| formula | case | functional | remark | Fermi level above the 4H-SiC VBM at which charge states +2 and 0 have equal formation energy [eV] |
|---|---|---|---|---|
| near-interface H-decorated P_Si defect in the polar-face SiO$_2$/4H-SiC stack | 3.2 Å into the 4H-SiC from interface 1, the Si face, (0001), of 4H-SiC against SiO2 | r2SCAN | one site in one model; the passivant doesn't stay bonded at the defect; the same calculation in HSE06 missed its lab check | 0.96 |